Calculated properties

r²SCAN predicts that Sb substituting for As in GaAlNAs [P2221] (1 in 8) has a substitutional energy of 1.7 eV.
LDA predicts that InTa$_{3}$ (110) [P4/mmm, tetragonal] (thickness t = 12.1 Å) has a near-Fermi-level density of states (DOS, window half-width ≈ 0.2 eV) of 0.757 states/eV per atom.